DFT results

- NbMo5PtAg (space group Pmm2), neutral Mo vacancy (site 3 of 3), 32-atom cell, from the pure elements: GGA-PBEsol E_form 1.92 eV
- TaCo₂Ni (space group #123), neutral cobalt-on-nickel antisite, 32-atom supercell, elemental reference states: r²SCAN E_form 0.22 eV
- EuI2 (space group Pbca), neutral I vacancy (3-fold site), 24-atom cell, I-rich: GGA-PBEsol E_form 3.64 eV
- Ge11Si (space group R3), neutral Ge vacancy (site 3 of 7), 48-atom cell, Si-rich: SG4 (remark: doubtful: it includes the strain energy of another functional's geometry) E_form 2.46 eV
- SnGe₄S₂Te₃ (space group #8), neutral tellurium vacancy (site 2 of 3), 30-atom supercell, elemental reference states: r²SCAN E_form 1.13 eV
- Li₂BiSbTe₄ (space group #10), neutral antimony-on-bismuth antisite, 32-atom supercell, elemental reference states: PET-MAD-S 1.6 (machine-learned potential) E_form 0.40 eV
- SnZr₂MoS₈ (space group #12), neutral zirconium vacancy, 24-atom supercell, elemental reference states: r²SCAN E_form 7.20 eV
- Ba₄ZnAl (space group #123), neutral argon interstitial, 24-atom supercell, elemental reference states: r2SCAN+SOC (remark: doubtful: it includes the strain energy of another functional's geometry) E_form 1.39 eV
- MoPtNi₄ (space group #216), neutral nickel vacancy, 24-atom supercell, elemental reference states: HSE (remark: doubtful: it includes the strain energy of another functional's geometry) E_form 0.23 eV
- Cd₂Zn₄S₅Se (space group #8), neutral selenium self-interstitial, 36-atom supercell, elemental reference states: r2SCAN+D3(BJ) E_form 1.90 eV
- Ta₃W (space group #123), neutral nitrogen interstitial, 32-atom simulation cell, W-rich chemical potentials: r²SCAN E_form -2.17 eV
- Sr2CuNi3P4 (space group P-4m2), neutral Ni-on-P antisite (site 2 of 3), 30-atom cell, from the pure elements: BEEF-vdW (remark: doubtful: it includes the strain energy of another functional's geometry) E_form 1.05 eV
- Sc5Fe2Cu (space group Fmmm), neutral Fe vacancy, 32-atom cell, from the pure elements: HSE (remark: doubtful: it includes the strain energy of another functional's geometry) E_form -1.53 eV
- BaRuRhP2 (space group I-4m2), neutral B interstitial, 25-atom cell, from the pure elements: HSE (remark: doubtful: it includes the strain energy of another functional's geometry) E_form 1.18 eV
- Cr₂Ru (space group #227), neutral chromium-on-ruthenium antisite, 24-atom simulation cell, Cr-rich chemical potentials: r²SCAN E_form 1.83 eV
- Ca₃Ag₂Zn (space group #65), neutral hydrogen interstitial, 24-atom supercell, elemental reference states: vdW-DF-cx (remark: doubtful: it includes the strain energy of another functional's geometry) E_form -0.47 eV
- Hf₃Nb₃TiC₇ (space group #8), neutral carbon vacancy (site 2 of 7), 42-atom supercell, elemental reference states: GGA-PBEsol E_form -0.21 eV
- Pd₉GaSn₂ (space group #107), neutral palladium vacancy (site 4 of 6), 24-atom supercell, elemental reference states: r2SCAN+SOC (remark: doubtful: it includes the strain energy of another functional's geometry) E_form 0.94 eV
- TiNi₅Cu₂ (space group #139), neutral copper vacancy, 32-atom supercell, elemental reference states: HSE (remark: doubtful: it includes the strain energy of another functional's geometry) E_form 1.45 eV
- Ti₂V₂C₃N (space group #166), neutral nitrogen self-interstitial, 32-atom supercell, elemental reference states: GGA-PBEsol E_form 3.82 eV
- Ni₇Ag₂ (space group #162), neutral nickel vacancy (next to 6 Ag and 6 Ni), 27-atom simulation cell, Ni-rich chemical potentials: rVV10 (remark: doubtful: it includes the strain energy of another functional's geometry) E_form 0.13 eV
- Cd₃STe₂ (space group #156), neutral cadmium vacancy (site 5 of 6), 48-atom supercell, elemental reference states: r2SCAN+SOC (remark: doubtful: it includes the strain energy of another functional's geometry) E_form 2.54 eV
- Y₃Sb (space group #1), neutral hydrogen interstitial, 32-atom simulation cell, Y-rich chemical potentials: r²SCAN E_form -1.11 eV
- In₄Al₂N₅As (space group #8), neutral indium-on-aluminum antisite (3-fold site), 36-atom supercell, elemental reference states: GGA-PBEsol E_form 2.18 eV